DFT results

In₄Mg₂Sc (space group Cmmm, No. 65) by DFT (r2SCAN) -> hyperbolic bandwidth 0.00 eV, mean interband ε″ (800–2500 nm) 49